First-principles data

Q: What does HISS give for a native nitrogen interstitial (N_i) in AlN (net magnetization 2 μB (q = +1), 1 μB (q = 0))?
A: The mass-weighted displacement ΔQ between charge states +1 and 0 is 2.02 amu^½ Å and the maximum displacement of any atom between the q = +1 and q = 0 geometries is 0.36 angstrom.

Q: What does HISS give for In on Hf's site next to Lu on Hf's site in monoclinic HfO2 (P21/c) (net spin 1 μB at charge -1 and 0 μB at charge -2, in a metastable form at charge -2) (remark: one charge is never the lowest (negative U); the pair isn't bound at some charges)?
A: The mass-weighted displacement ΔQ between charge states -1 and -2 is 3.49 amu^½ Å and the maximum displacement of any atom between the q = -1 and q = -2 geometries is 0.18 angstrom.

Q: What does r2SCAN give for a rhenium atom occupying an aluminum lattice site (Re_Al) in sapphire (Al2O3) (net magnetization 2 μB (q = 0), 1 μB (q = -1))?
A: The mass-weighted displacement ΔQ between charge states 0 and -1 is 1.49 amu^½ Å and the maximum displacement of any atom between the q = 0 and q = -1 geometries is 0.12 angstrom.

Q: What does HISS give for a missing carbon atom complexed with an oxygen atom occupying a carbon lattice site (v_C–O_C) in 4H-SiC (hk configuration on C sites, total magnetic moment 0 μ_B for q = +2 and 1 μ_B for q = +1)?
A: The mass-weighted displacement ΔQ between charge states +2 and +1 is 1.62 amu^½ Å and the maximum displacement of any atom between the q = +2 and q = +1 geometries is 0.21 angstrom.

Task: estimate the DD-r²SCAN result for a tantalum interstitial defect (Ta_i) in GaN (net magnetization 0 μB (q = +3), 1 μB (q = +2)) (remark: the same atoms are lower as another defect).
Answer: mass-weighted displacement ΔQ between charge states +3 and +2 4.30 amu^½ Å and maximum displacement of any atom between the q = +3 and q = +2 geometries 0.28 angstrom